Formula  Symmetry  Functional  Incompressibility [GPa]
ScHfTi2N4  P2/m  DFT (r2SCAN)  265